Computed values

At the RPBE level, a (20$\bar{2}$1)-oriented surface of δ-SnAu shows an E$_{vac}$ − E$_{F}$ of 4.21 eV.
According to DFT-r2SCAN, a (102)-oriented surface of Ga$_{3}$Fe$_{2}$Mn (P4/mmm) has an E$_{vac}$ − E$_{F}$ of 4.41 eV.
At the DFT-r2SCAN level, a (10$\bar{1}$2)-oriented surface of TiHfN (P$\bar{3}$m1) shows an E$_{vac}$ − E$_{F}$ of 3.96 eV.
At the DFT-PBEsol level, a (122)-oriented surface of Sn$_{3}$InNb$_{12}$ (Pmmm) shows an E$_{vac}$ − E$_{F}$ of 4.05 eV.
According to DFT-r2SCAN, the (110) surface of D03 Fe3Co (Fm-3m) has an E$_{vac}$ − E$_{F}$ of 4.88 eV.
According to r²SCAN+rVV10, the (01-12) surface of Ti2V2C3 (R-3m) has an E$_{vac}$ − E$_{F}$ of 3.85 eV.
At the DFT-r2SCAN level, a (131)-oriented surface of MoZr$_{5}$N$_{6}$ (C2/m) shows an E$_{vac}$ − E$_{F}$ of 2.24 eV.
According to r²SCAN+rVV10, a (10$\bar{1}$0)-oriented surface of Mo$_{3}$KTe$_{3}$ (P6$_{3}$/m) has an E$_{vac}$ − E$_{F}$ of 3.19 eV.